Calculated properties

LaY3Sb4 (space group Cmmm) was studied in r²SCAN+rVV10, where its electrons per atom (filled shells, La 5d) equals 2.1, its electrons per atom (filled shells, La 4f) equals 0.2, its band centre from the Fermi level (filled shells, La 4f) equals -1.43 eV, its electrons per atom (filled shells, Y 4d) equals 1.9, its electrons per atom (filled shells, Sb 5s) equals 1.5 and its band centre from the Fermi level (filled shells, Sb 5s) equals -8.93 eV.
Ra2YAg5S6 (space group C2/m) was studied in r²SCAN, where its electrons per atom (filled shells, Ag 4d) equals 9.8, its band centre from the valence band top (filled shells, Ag 4d) equals -3.61 eV, its electrons per atom (filled shells, Y 4d) equals 1.8, its electrons per atom (filled shells, S 3p) equals 5.1 and its band centre from the valence band top (filled shells, S 3p) equals -2.61 eV.
Within r²SCAN, Y3NiPt2Pb3 (space group P-62m) is found to have an electrons per atom (filled shells, Y 4d) of 2.0, a band centre from the Fermi level (filled shells, Y 4d) of -2.70 eV, an electrons per atom (filled shells, Ni 3d) of 8.9, a band centre from the Fermi level (filled shells, Ni 3d) of -1.92 eV, an electrons per atom (filled shells, Pt 5d) of 9.0 and a band centre from the Fermi level (filled shells, Pt 5d) of -3.48 eV.
Within r²SCAN, ThOTe (space group P4/nmm) is found to have an electrons per atom (filled shells, Te 5s) of 1.7, a band centre from the valence band top (filled shells, Te 5s) of -10.13 eV, an electrons per atom (filled shells, Te 5p) of 4.4 and a band centre from the valence band top (filled shells, Te 5p) of -1.62 eV.